DFT results

| compound | symmetry | theory | result |
|---|---|---|---|
| C$_{7}$H$_{2}$NBr$_{2}$Cl | P2$_{1}$/m | r2SCAN+rVV10 | N NQCC (absolute value) 3.89 MHz; frequency of the uppermost N NQR line 3.01 MHz; Br-site V$_{zz}$ 80.2 ×10²¹ V/m²; η$_{Q}$(Br) 0.13; Br NQCC (absolute value) 599 MHz; frequency of the uppermost Br NQR line 300 MHz |
| Mg2CrI6 | C2/m | r2SCAN+U+rVV10 | Cr NQCC (absolute value) 21.7 MHz; frequency of the uppermost Cr NQR line 10.9 MHz |
| In$_{2}$BaCs$_{2}$Br$_{6}$ | C2/m | r2SCAN+rVV10 | Ba NQCC (absolute value) 31.9 MHz; frequency of the uppermost Ba NQR line 15.9 MHz; In-site V$_{zz}$ -5.82 ×10²¹ V/m²; η$_{Q}$(In) 0.76; In NQCC (absolute value) 109 MHz; frequency of the uppermost In NQR line 17.2 MHz |
| GaZn$_{2}$Sc$_{3}$ | P4/mmm | r2SCAN | Ga NQCC (absolute value) 12.0 MHz; frequency of the uppermost Ga NQR line 6.01 MHz |
| GaZn$_{2}$Fe$_{5}$ | I4/mmm | r2SCAN | Ga NQCC (absolute value) 3.32 MHz; frequency of the uppermost Ga NQR line 1.66 MHz |
| C$_{12}$H$_{8}$N$_{2}$O$_{4}$S$_{2}$ | C2/c | r2SCAN+rVV10 | S NQCC (absolute value) 41.6 MHz; frequency of the uppermost S NQR line 22.9 MHz |
| Nb2O3F3 | R-3m | r2SCAN | O NQCC (absolute value) 0.828 MHz; frequency of the uppermost O NQR line 0.247 MHz; F-site V$_{zz}$ 8.51 ×10²¹ V/m²; η$_{Q}$(F) 0.02 |
| In$_{2}$ZnMg$_{8}$ | Immm | r2SCAN | In NQCC (absolute value) 43.5 MHz; frequency of the uppermost In NQR line 7.04 MHz |